[HSEsol] monoclinic Sc2BrCl2 in C2/m, No. 12: calculated band gap = 1.1 eV